Calculated properties

r2SCAN predicts that Ca2Mg3Ga2 (space group C2/m) has an interband ε2 at 3 eV of 7.1 and an interband ε2 at 5 eV of 3.7.
r2SCAN+rVV10 predicts that C8H7ClO3 (space group P2_1) has a hull distance of 232 meV per atom, a cohesive energy per atom of 4.99 eV/atom and a density of 1.60 g cm⁻³.